First-principles data

SnNiCuAg (Pmmm), lattice parameters set to AgCuPdSn values by rVV10 → DOS near E_F (about ±0.2 eV) 0.567 states/eV per atom, average band velocity magnitude at E_F 5.880 10⁵ m/s, maximum local spin moment 0.000 μ_B
Cu5Ga (Cmmm) by GGA-PBEsol → formation energy -0.08 eV/atom
TaZrSTe3 (P3m1), -3% equibiaxial strain in (0001) by rVV10 (remark: doubtful) → strain-induced change in total energy 14.45 meV/atom
Au2AgSb (P4/mmm) by LDA → DOS near E_F (about ±0.2 eV) 0.390 states/eV per atom